Computed values

According to r2SCAN+U, Ga7AlMo8O32 [Fmm2] has a V/N of 10.5 Å^3/atom.